Sc$_{9}$Al$_{3}$O$_{2}$ (No. 164), -1.2% axial strain in the [11$\bar{2}$0] direction / DFT (r2SCAN) / strain energy per atom 1.222 meV per atom / axial stress under uniaxial loading (tensile positive) -1.790 GPa
BaPb$_{3}$ (No. 166), uniaxial ε_[0001] = +2.25%, ε$_{⊥}$ = 0 / DFT (PBEsol) (remark: doubtful) / strain energy per atom 3.473 meV per atom